When the (F_O + V_La) complex in rhombohedral lanthanum aluminate (R-3c) (ground-state structure at each charge state q) is calculated with DD-r2SCAN (remark: rough, as the host's stress is far from linear; not checked against measurements), the dε(-1/-2)/dP, referenced to the VBM is -2 meV/GPa and the pressure coefficient of the (-1/-2) transition level relative to the conduction band, as depth below the CBM is -6 meV/GPa.

We ran HSE06 on the (Al_Si + F_O) complex in alpha-quartz silica (ground-state structure at each charge state q) (remark: the pair may not be bound; energies and stresses disagree on it; its two charges lie on unlike sites or axes; not checked against measurements) and found that its dε(0/-2)/dP, referenced to the VBM is 9 meV/GPa and its pressure coefficient of the (0/-2) transition level relative to the conduction band, as depth below the CBM is 96 meV/GPa.

We ran HSE06 on the (O_F + O_F) complex in CaF2 (calcium fluoride) (Fm-3m) (ground-state structure at each charge state q) (remark: an unsure charge correction; not checked against measurements) and found that its dε(+2/+1)/dP, referenced to the VBM is -51 meV/GPa and its pressure coefficient of the (+2/+1) transition level relative to the conduction band, as depth below the CBM is 127 meV/GPa.

When Hf on La's site next to Hf on La's site in hexagonal La2O3 (P-3m1) (in its lowest form at each charge) is calculated with HSE06 (remark: depends on the cell's size; energies and stresses disagree on it; its two charges lie on unlike sites or axes; not checked against measurements), the dε(0/-2)/dP, referenced to the VBM is 20 meV/GPa and the pressure coefficient of the (0/-2) transition level relative to the conduction band, as depth below the CBM is -15 meV/GPa.